compound & symmetry & case & method & remark & result \\
\hline
MgCaC4 & Cmmm & - & HSE06+BSE & - & binding energy of the lowest Q = 0 exciton 0.570 eV; refractive index at 589 nm including excitonic effects 2.047 \\
SnIn3AgAu & Pmm2 & at a pressure of 1.5 GPa & r²SCAN+SOC & - & V/N 23.6 Å³/atom \\
Hf3C2N & P-3m1 & - & DFT-PBEsol & doubtful: two programs disagree under PBEsol & compression modulus 258 GPa \\
InAl3SbAs3 & P3m1 & +3% biaxial strain in the (10-10) plane & N12 & - & V/N 26.2 Å³/atom \\
Mg2RaTeS2 & Immm & - & HISS & - & calculated smallest direct gap 2.489 eV \\
K4H4TeS3 & P1 & - & DFT-HSE06 & - & calculated bandgap 2.09 eV \\
Al6P5As & C222 & at a pressure of 3 GPa & DFT-r2SCAN & without LO-TO splitting & highest optical phonon frequency at Γ 469 cm^-1 \\
InPd3 & R-3m & - & DFT-r2SCAN & - & unit-cell parameter a 5.655 Å; c-axis length 6.928 Å; calculated density 11.27 g/cm³; mean nearest-neighbor separation 2.828 Å; average distance from In to its 12 nearest neighbors 2.828 Å \\